- MnH2Te2 (C2/m): r2SCAN+rVV10 electron occupation of the 3d subshell per manganese atom 5.5, normalized first moment of the occupied Mn 3d projected density of states about E$_F$ -3.52 eV, electron occupation of the 1s subshell per hydrogen atom 1.0, normalized first moment of the occupied H 1s projected density of states about E$_F$ -6.12 eV, electron occupation of the 5s subshell per tellurium atom 1.9, normalized first moment of the occupied Te 5s projected density of states about E$_F$ -11.34 eV